Computed values

a single Na adatom on Rh(100) was studied in r2SCAN+rVV10 (remark: the program warned about an electronic state), where its nearest-neighbor Rh distance at the saddle point of the minimum-barrier hop equals 2.85 Å, its adatom height at the transition state of the easiest hop, relative to the clean surface's outermost atom equals 2.49 Å, its q_Bader(TS), lowest-barrier hop equals 0.85 e and its abs(ms) of the adatom from Hirshfeld partitioning, saddle point of the lowest-barrier hop equals 0.00 μB.